DFT results

Crystal, Symmetry, System, Method, Remark, Result
GeSi2, P63/mmc, "neutral Si vacancy (next to 4 Si), 36-atom cell", r²SCAN, "doubtful: the moment doesn't fit the electron count, so bands are partly filled on this k-mesh", net spin magnetisation per cell 0.623 Bohr magnetons; largest local magnetic moment (spin contribution) 0.083 Bohr magnetons
MgTiGa2, P4/mmm, -, PBEsol, -, DOS near EF (about ±0.4 eV) 0.426 states/eV per atom
C1 N1 P2 V4, P-3m1, "O dopant on a N site, sublattice concentration 1/4", r²SCAN, -, DOS near EF (about ±0.4 eV) 0.593 states/eV per atom
Ga5 N4 P1, R3m, "neutral Ga vacancy defect (site 2 of 5), pure-element reservoirs, 30-atom supercell", r²SCAN, -, E_f 6.21 eV
Mo1 Nb1 S2 Se2, P-1, "neutral Se-on-S antisite (next to 2 Mo and 1 Nb), 24-atom simulation cell", r2SCAN+rVV10, -, DOS near EF (about ±0.4 eV) 0.500 states/eV per atom
C1 La6 N2 O3, C2/m, -, r²SCAN, -, DOS near EF (about ±0.4 eV) 0.242 states/eV per atom
Br1 F2 Rb1, R-3m, -, r2SCAN+D3(BJ), -, average volume per atom 26.5 Å3/atom
lithium monoarsenide, P2_1/c, "(001) facet, 9.4 Å slab", HSE06, -, calculated energy band gap 1.53 eV
Au1 Mn4 N2 Ni1, P-6m2, "(11-20) facet, 4.2 Å slab", PBEsol, doubtful, electron work function 4.37 eV
Cl6 Sb1 Se11, P1, close dopant pair, r2SCAN+D3(BJ), "doubtful: the cells may differ in a second way, such as a distortion that only some of them made, so their differences needn't come from the stated change", calculated largest spacing between adjacent energy levels near the Fermi level 0.961 eV; calculated highest occupied to lowest unoccupied eigenvalue gap 0.961 eV
Ca1 Se4 Sn3, Pm-3m, -, HSE06, -, average volume per atom 27.0 Å3/atom
tetragonal PbTiO3, P4mm, "Ag substituting for Ti, 1 in 8", RS-DDH, doubtful, net spin magnetisation per cell 0.500 Bohr magnetons; largest local magnetic moment (spin contribution) 0.317 Bohr magnetons
Pd1 Ru4 Si5, P4/mmm, "(110) facet, 8.3 Å slab", r²SCAN, -, DOS near EF (about ±0.2 eV) 0.402 states/eV per atom
La4SnSe3, I4/mmm, "Ti substituting for Sn, 1 in 4", r²SCAN, "doubtful: the run may have ended in a false, metastable or unconverged electronic or spin state", DOS near EF (about ±0.4 eV) 0.553 states/eV per atom; net spin magnetisation per cell 0.024 Bohr magnetons; largest local magnetic moment (spin contribution) 0.003 Bohr magnetons
SbGaSe2Te, Pm, "sheet, 2 layers", LDA, doubtful: the smearing may have much effect on the result, electron affinity (EA) 5.14 eV
Mo4 Ta1 W4, I4/mmm, "(100) facet, 9.5 Å slab", r2SCAN+SOC, doubtful, DOS near EF (about ±0.2 eV) 0.762 states/eV per atom
Ca2 Pt3 Zn1, R-3m, "neutral Pt vacancy defect, 24-atom simulation cell", SOGGA11, -, DOS near EF (about ±0.4 eV) 0.386 states/eV per atom
Ag1 La2 Y1, C2/m, "neutral Ag self-interstitial, 32-atom simulation cell", r²SCAN, -, displacement d_max of the most displaced host atom 0.438 angstrom
Fe3 Mg2 P1, R-3m, "Zn dopant on a Fe site, sublattice concentration 1/12", LDA, not the ground state, DOS near EF (about ±0.4 eV) 0.801 states/eV per atom; electron spin polarization in an energy window around EF -37.18 %; net spin magnetisation per cell 18.06 Bohr magnetons; largest local magnetic moment (spin contribution) 1.846 Bohr magnetons
Zr2PtPdAlGa, Amm2, -, PET-OMAD-S (machine-learned potential), -, average volume per atom 16.7 Å3/atom
Al1 Fe1 Ru1 Ta1, F-43m, "(110) facet, 8.5 Å slab", r2SCAN+rVV10, -, largest local magnetic moment (spin contribution) 2.454 Bohr magnetons
TaV2Ir3Rh3Co3, P-1, -, HSE06, -, "DOS near EF (about ±0.4 eV) 0.368 states/eV per atom; energy of mixing ΔE_mix (reference states: VIrRhCo and TaIrRhCo, both in space group Pmmm) 15.94 meV atom⁻¹"
C2 In1 Sc4 Sn1, P-6m2, "Ta dopant on a Sc site (site 1 of 2), sublattice concentration 1/16", LDA, doubtful: it includes the strain energy of another functional's geometry, ΔE_sub -0.14 eV
Mg2 S2 Se1 Zn1, Cmc2_1, -, PBEsol, -, average volume per atom 22.5 Å3/atom